Simulation summary

With PW6B95-D3(BJ)//ωB97X-D3(BJ), we obtain for the reactant complex of the gas-phase protolysis MoCp2Cl2 + HCOOH → Mo(HCOO)Cp2Cl + HCl (singlet) (remark: not checked against measurements) an enthalpy relative to the separated reactants at 298 K of -52.1 kJ mol⁻¹.
Calculations on an intermediate of the gas-phase silylation Cu(dmap)2 + SiHCl3 → Cu(SiCl3)(dmap) + Hdmap (doublet, whose only reacting bonds are the old Cu-O and the new H-O; Hdmap: 1-dimethylamino-2-propanol, dmap: 1-dimethylamino-2-propoxide) with r2SCAN-D4//ωB97X-D3(BJ) (remark: not checked against measurements) yield an enthalpy relative to the separated reactants at 298 K of 22.9 kJ mol⁻¹.
Calculations on the precursor complex in the gas-phase ligand metathesis of In(C2H5)(CH3)2 with Zn(C2H5)2 giving In(C2H5)2(CH3) and Zn(C2H5)(CH3) (spin singlet) with PW6B95-D3(BJ)//ωB97X-D3(BJ) (remark: not checked against measurements) yield an enthalpy relative to the separated reactants at 298 K of -30.1 kJ mol⁻¹.
With r2SCAN-D4//ωB97X-D3(BJ), we obtain for the reactant complex for gas-phase abstraction from Ga(C2H5)3 by atomic bromine to give Ga(CH3CH)(C2H5)2 and HBr (total electron spin 1/2) (remark: not checked against measurements) an enthalpy relative to the separated reactants at 298 K of -180.1 kJ mol⁻¹.